Computed values

- ZnNi3Fe2O8 (Cm), temperature: 800: PET-OMat, by classical dynamics mean linear thermal expansion coefficient from 300 to 800 K by molecular dynamics with a universal interatomic potential 11.7 10⁻⁶/K
- CsRuO3 (P-6m2), temperature: 800: PET-OMat mean linear thermal expansion coefficient from 300 to 800 K by molecular dynamics with a universal interatomic potential 35.0 10⁻⁶/K, thermal expansion anisotropy (max − min over the cell axes) from 300 K to 800 K in MD with a universal interatomic potential 40.2 10⁻⁶/K
- KAgTe2 (P4/nmm), temperature: 800: PET-MAD mean linear thermal expansion coefficient from 300 to 800 K by molecular dynamics with a universal interatomic potential 47.7 10⁻⁶/K, thermal expansion anisotropy (max − min over the cell axes) from 300 K to 800 K in MD with a universal interatomic potential 10.0 10⁻⁶/K